{"compound": "Mo12PtSi3", "space_group": "Pmmm", "system": "neutral missing molybdenum atom (VMo) (site 3 of 5), 32-atom simulation cell, with respect to the elemental phases", "method": "r²SCAN+SOC", "remark": "doubtful: it includes the strain energy of another functional's geometry", "E_form [eV]": 2.78}
{"compound": "TlIO4", "space_group": "I41/a", "system": "neutral Tl vacancy, 24-atom cell, from the pure elements", "method": "HSE06", "remark": "doubtful: it includes the strain energy of another functional's geometry", "E_form [eV]": 4.05}
{"compound": "FrPbCO3F", "space_group": "P-6m2", "system": "neutral Fr vacancy, 28-atom cell, from the pure elements", "method": "PBEsol", "remark": "doubtful", "E_form [eV]": 4.44}
{"compound": "Al4As7In3", "space_group": "Cm", "system": "neutral missing arsenic atom (VAs) (site 4 of 7), 42-atom simulation cell, with respect to the elemental phases", "method": "PBEsol", "E_form [eV]": 3.36}
{"compound": "CuNi4Zr", "space_group": "F-43m", "system": "neutral zirconium on the copper site (ZrCu), 24-atom simulation cell, with respect to the elemental phases", "method": "LDA", "remark": "doubtful: it includes the strain energy of another functional's geometry", "E_form [eV]": -1.01}
{"compound": "GaHf2Mn3", "space_group": "R-3m", "system": "neutral manganese on the gallium site (MnGa), 24-atom simulation cell, with respect to the elemental phases", "method": "LDA", "remark": "doubtful: it includes the strain energy of another functional's geometry", "E_form [eV]": 0.37}
{"compound": "AlMn2Mo", "space_group": "Fm-3m", "system": "neutral missing molybdenum atom (VMo), 32-atom simulation cell, with respect to the elemental phases", "method": "PBEsol", "E_form [eV]": 3.19}
{"compound": "BaO2", "space_group": "Cmce", "system": "neutral missing barium atom (VBa) (site 2 of 2), supercell size: 24 atoms, chemical potential limit: O-rich", "method": "r2SCAN", "E_form [eV]": 1.31}